Compound  Symmetry  System  Functional  Energy of substitution [eV]
Y2ScInN4  C2/m  Mg substituting for In, 1 in 4  r2SCAN meta-GGA  -0.57
Sr3Ca2Sb3 (strontium calcium antimonide)  P63/mcm, no. 193  Sc_Ca, 1 of 8 replaced  r2SCAN meta-GGA  1.28